Simulation summary

With r²SCAN+rVV10, we obtain for a single Ru adatom at a close-packed step of Cu(100) (remark: this method missed its lab check on barriers; the adatom is metastable, as it's lower once it enters or rearranges the surface) an upper-terrace diffusion barrier (hopping) of 0.758 eV, a step-edge diffusion barrier (hopping along the step's foot) of 0.415 eV, an E_hop for descent over the step (from the upper edge) of 1.317 eV, an Ehrlich-Schwoebel (ES) barrier, hopping mechanism, as descent saddle minus terrace saddle of 0.623 eV, a push-out barrier for step descent, from the upper edge of 0.468 eV and a ΔEES for the exchange mechanism, ETS(descent) − ETS(terrace) of -0.227 eV.
With GGA-PBEsol, we obtain for an adsorbed Mo monomer at a type-B step (triangular microfacet) on Rh(111) (remark: the same calculation in r2SCAN+rVV10 missed its lab check on barriers; the adatom is metastable, as it's lower once it enters or rearranges the surface) an upper-terrace diffusion barrier (hopping) of 0.436 eV, a step-edge diffusion barrier (hopping along the step's foot) of 0.554 eV, an E_hop for descent over the step (from the upper edge) of 0.680 eV, an Ehrlich-Schwoebel (ES) barrier, hopping mechanism, as descent saddle minus terrace saddle of 0.805 eV, a push-out barrier for step descent, from the upper edge of 0.051 eV and a ΔEES for the exchange mechanism, ETS(descent) − ETS(terrace) of 0.177 eV.